First-principles data

Formula & Case & Theory & Remark & Isotropic hyperfine coupling constant A_iso of the 63Cu nucleus with the most spin density, charge state +2 [MHz] \\
\hline
Cu substituting for Ga near the a-Al2O3/a-InGa3Zn2O8 interface & within a-InGa3Zn2O8, 0.4 Å beyond interface 1, first shell of 4 O & HSE & one site in one model; its depth differs with its charge; this method missed its lab check & -190.0 \\